Simulation summary

PET-OMat-S (machine-learned potential) gives Al2 Mn7 (P-3m1) a bulk modulus B of 123 GPa.

PET-OMat-S (machine-learned potential) predicts that Mo4 Ta3 (I4/mmm) has a bulk modulus B of 228 GPa.

MACE-MPA-0 (machine-learned potential) predicts that Y6As2P3Te (C2/m) has a bulk modulus B of 81 GPa.

SevenNet-0 (machine-learned potential) gives BaCoZnAl (R3m) a bulk modulus B of 49 GPa.